Formula & Symmetry & Method & Mean distance from Cs to its 10 nearest neighbours [Å] \\
\hline
ordered CsSn$_{2}$Cl$_{2.5}$Br$_{2.5}$ & Cm, no. 8 & GGA-PBE & 3.810 \\